YN (space group No. 194) | r2SCAN | shear modulus: 55 GPa | Young's modulus: 146 GPa